Calculated properties

transition-state theory with Eckart tunneling on ωB97M-V//ωB97X-D3(BJ) gives the gas-phase formation of SiHBr3 and SiBr(CH3)3 from SiBr4 and SiH(CH3)3 via ligand exchange (remark: not checked against measurements) a log₁₀[k∞(100 °C)/(cm³ molec⁻¹ s⁻¹)] of -37.0, a log₁₀[k∞(200 °C)/(cm³ molec⁻¹ s⁻¹)] of -32.2, a log₁₀[k∞(300 °C)/(cm³ molec⁻¹ s⁻¹)] of -29.1 and a log₁₀[k∞(400 °C)/(cm³ molec⁻¹ s⁻¹)] of -26.9.
ωB97X-D3(BJ) gives the SiCl3CH3 + Al(CH3)3 → SiCl2(CH3)2 + Al(CH3)2Cl TS (ligand exchange, gas phase) (along the singlet reaction coordinate) a Si-Cl distance (breaking bond) of 2.22 angstrom, a Mayer bond order (MBO) of the Si–Cl bond being broken of 0.75, an Al-C distance (breaking bond) of 2.11 angstrom, a Mayer bond order (MBO) of the Al–C bond being broken of 0.54, a distance between the Si and C atoms of the bond being made of 2.17 angstrom and a Mayer's bond order for the nascent silicon-carbon bond of 0.67.
HSE06 gives gallium at the zirconium position next to scandium at the zirconium position in baddeleyite (ZrO2) (charge -1, spin 1/2, about C1 symmetry, nucleus: Zr with 7 O at 2.05 to 2.27 Å, 3.68 Å from the atom with the most spin) (remark: this charge is never the stable one; the isotropic part is numerically unsure by about 3 MHz; the isotropic part lacks core polarization) a smallest-magnitude principal value of the ⁹¹Zr hyperfine tensor of 0.51 MHz, a ⁹¹Zr hyperfine interaction tensor eigenvalue of second-largest magnitude of 0.84 MHz and a largest-magnitude principal value of the ⁹¹Zr hyperfine tensor of 0.92 MHz.
LAK on r²SCAN geometries predicts that an O atom (bonded to 1 Ga and 2 Zn; 3.81 Å from the defect) at an O vacancy holding two H (charge 0; as two H on metals; the missing O was bonded to 1 Ga and 3 Zn; nearest metals Ga at 1.8 Å, Zn at 2.1 Å, Zn at 2.2 Å, Zn at 3.1 Å and Zn at 3.2 Å) in non-crystalline Ga-Zn oxide of metal composition Ga:Zn = 1:2 (remark: such values missed their lab check; a learned potential made the glass; includes a lasting rearrangement of the glass) has a NQCC C_Q for ¹⁷O of 3.89 MHz.